Calculated properties

Formula	Symmetry	Method	Remark	Energy of mixing from Sc3GaAl2N6 and Sc3InAl2N6 in the P3m1 structure [meV/atom]
monoclinic Al4 Ga1 In1 N12 Sc6	Cm, No. 8	hybrid DFT (HSE06)	doubtful: it includes the strain energy of another functional's geometry	-3.397